Calculations on MgZn$_2$In$_2$O$_6$ (R3m, rhombohedral) with HSE06 yield a formation energy per atom of -1.7 eV atom⁻¹. Calculations on Mg$_4$N$_2$Se (Cmcm, orthorhombic) with PET-OMat-S (machine-learned potential) yield a formation energy per atom of -0.8 eV atom⁻¹. With LDA, we obtain for trigonal Cd6SSeTe4 (P3m1, no. 156) a formation energy per atom of -0.3 eV atom⁻¹. Calculations on BaVN$_2$ (P4/nmm, tetragonal) with MS1 yield a formation energy per atom of -0.9 eV atom⁻¹.